formula & system & theory & IP [eV] \\
\hline
RhAsTe & (001) film, about 12 Å thick & WC & 4.79 \\